Calculated properties

1. monoclinic CrO2F2 (space group C2/m): r2SCAN+rVV10 mean Bader basin volume (Cr) 7.6 Å³, mean Bader basin volume (O) 12.6 Å³, mean Bader basin volume (F) 13.4 Å³
2. Ho3Pt (space group Pnma): r2SCAN field gradient Vzz (Pt) 28.3 ×10²¹ V/m², field gradient's asymmetry (Pt) 0.55
3. BaIrAl2 (space group Cmcm): r2SCAN field gradient Vzz (Ir) 25.1 ×10²¹ V/m², field gradient's asymmetry (Ir) 0.04
4. monoclinic Au6Ge2Bi (space group C2/m): r2SCAN field gradient's asymmetry (Bi) 0.09